| compound | symmetry | method | lowest optical phonon at the zone centre (negative if imaginary) [cm⁻¹] |
|---|---|---|---|
| TaNbGe | Fmmm | SevenNet-l3i5 (machine-learned potential) | 83.61 |